Compound & Symmetry & Case & Functional & Remark & Result \\
\hline
monoclinic In₇GaAl₂P₈Sb₂ & Pm & - & MACE-MPA-0+D3(BJ) (machine-learned potential) & - & speed of sound (longitudinal, polycrystalline) 4.683 km s⁻¹; transverse acoustic velocity v_T in polycrystalline form 2.308 km s⁻¹; Debye characteristic temperature from elastic data 262.1 K \\
Mg2B & P-3m1 & (11-20) surface, 7.8 Å film & PBEsol & - & workfunction 3.79 eV \\
γ-pentaniobium trisilicide & - & substitutional rhenium impurity at the silicon site (ReSi), 1-in-12 replacement & N12 & doubtful: it includes the strain energy of another functional's geometry & substitutional energy 2.56 eV \\
tetragonal Sc₃CoCu₂ & P4/mmm & - & r2SCAN & - & a 3.200 Å; c-axis length 9.668 Å; theoretical density 5.384 g/cm³; average distance from each atom to its closest neighbor 2.766 Å; shortest interatomic distance 2.730 Å \\